Calculated properties

crystal, system, functional, magnetic moment per atom [μB per atom]
CoO₂, "sheet, +0.8% in-plane uniaxial strain perpendicular to the shortest lattice vector", WC, 0.33